Computed values

Crystal, Method, "Figure of merit zT at 300 K and optimal hole doping, with κl from first principles"
stannite-type Cu2ZnSiTe4, "derived from AMSET without the carriers' screening of phonons (r2SCAN's bands fitted to HSE06's, with spin-orbit coupling), and from the phonons' Boltzmann equation (r2SCAN+rVV10)", 0.063